PBE run on Al₃In₃PAs₅ (space group Pmm2), neutral As antisite on the In site (As_In) (site 2 of 3), 24-atom cell, from the pure elements finished: energy of formation = 1.56 eV
PBE run on TiTaSi4 (space group F222), neutral Ta vacancy, 36-atom cell, from the pure elements finished: energy of formation = 3.43 eV
PW91 run on Sr6AlGaN6 (space group P-6), neutral N vacancy (next to 1 Ga), 28-atom cell, from the pure elements (remark: doubtful: it includes the strain energy of another functional's geometry) finished: energy of formation = 1.46 eV
SevenNet-l3i5 (machine-learned potential) run on Sc6InAlN8 (space group Pmmm), neutral Sc vacancy (site 1 of 3), 32-atom cell, from the pure elements finished: energy of formation = 6.87 eV
MACE-MPA-0 (machine-learned potential) run on ZnMgO₂ (space group Pmn2₁), neutral Zn antisite on the Mg site (Zn_Mg), 32-atom cell, from the pure elements finished: energy of formation = 2.38 eV
r2SCAN run on ThCoSi3 (space group I4mm), neutral Th-on-Co antisite, 25-atom cell, from the pure elements finished: energy of formation = 7.43 eV
PET-OMat-S (machine-learned potential) run on FeI₂ (space group P3̄m1), neutral I-site vacancy (V_I), 24-atom cell, I-rich (remark: doubtful: it includes the strain energy of another functional's geometry) finished: energy of formation = 0.53 eV
MACE-MPA-0+D3(BJ) (machine-learned potential) run on MnCd₄S₅ (space group Cm), neutral Cd-site vacancy (V_Cd) (site 1 of 4), 30-atom cell, from the pure elements finished: energy of formation = 2.52 eV
LDA run on GaInS₃ (space group R3c), neutral S self-interstitial (Sᵢ), 30-atom cell, from the pure elements (remark: doubtful: it includes the strain energy of another functional's geometry) finished: energy of formation = 0.12 eV
PET-OMat-S (machine-learned potential) run on Al₂Ga₃InP₆ (space group P4̄m2), neutral P antisite on the Al site (P_Al), 24-atom cell, from the pure elements finished: energy of formation = 2.95 eV
PBEsol run on monoclinic Ag₂Te, neutral Cu interstitial defect (Cuᵢ), 24-atom cell, Te-rich finished: energy of formation = 0.85 eV
r2SCAN run on Al₃GaO₆ (space group R3), neutral H interstitial defect (Hᵢ), 40-atom cell, from the pure elements (remark: doubtful: it includes the strain energy of another functional's geometry) finished: energy of formation = 4.47 eV